First-principles data

Zn3Zr4Hf (P4/mmm), Nb on the Zr site (next to 4 Hf, 4 Zn and 4 Zr), 1 out of 16 by DFT (PBEsol) (remark: doubtful: it relaxed to a cell whose proportions differ from the given one's by over 8%) => substitutional energy 0.55 eV
Sn3Ge3Se4Te2 (Cm), I on the Te site (next to 4 Ge and 2 Sn), 1 out of 6 by r2SCAN meta-GGA (remark: doubtful) => substitutional energy 0.67 eV